Simulation summary

crystal, space group, system, theory, remark, result
NiO, R-3m, "+2% uniaxial strain along [11-20], other dimensions held", PET-OMat-S (machine-learned potential), -, "energy relative to the unstrained cell 3.422 meV/atom; uniaxial stress, positive in tension 5.827 GPa"
Pt2GeSi, Pmma, "+2% biaxial strain in the (001) plane, other dimensions held", DFT-PBEsol, -, calculated band gap 0.00 eV
FePd, Pm-3m, -, EAM (force field), not the ground state, shear modulus (Hill average) 42.67 GPa; Young's modulus (Hill average) 118.2 GPa; energy relative to the P63/mmc structure -42.41 meV/atom
Si (silicon), -, freestanding sheet, BLYP, without LO-TO splitting, highest zone-center phonon frequency 564 cm⁻¹
GaSrGeH, P3m1, -, PET-OMat-S+D3(BJ) (machine-learned potential), -, volume 18.7 Å³ per atom
L12 NiFe3, Pm-3m, on the lattice of Fe3Ga, DFT-PBEsol, -, mean distance to the nearest neighbour 2.545 Å; mean distance from the Ni site to its 12 nearest neighbours 2.545 Å
InGaAsSb, R3m, -, PET-OMAD-S (machine-learned potential), -, elastic constant C44 22.12 GPa; Poisson's ratio (Hill average) 0.293; Vickers hardness (empirical estimate) 3.411 GPa; longitudinal speed of sound in a polycrystal 3.735 km/s; transverse speed of sound in a polycrystal 2.020 km/s; elastic Debye temperature 219.5 K
AuBiH4 (gold bismuth hydride), Cmmm, at 1 GPa, DFT (LDA), -, density of states within about 0.2 eV of the Fermi level 0.243 states/eV per atom
NbSe2 (niobium diselenide), R-3m, on the lattice of NbS2, r²SCAN+rVV10, without LO-TO splitting, highest zone-center phonon frequency 331 cm⁻¹
AgAl, P-6m2, +1.6% uniaxial strain along [0001], SevenNet-0 (machine-learned potential), -, lowest optical phonon at the zone centre (negative if imaginary) 103.7 cm⁻¹
Ni2Cu3 intermetallic, C2/m, +2% biaxial strain in the (001) plane, EAM (force field), -, volume 11.8 Å³ per atom
MoSe2, -, "sheet, -0.5% biaxial strain in its plane", r²SCAN+rVV10, -, electron affinity 3.79 eV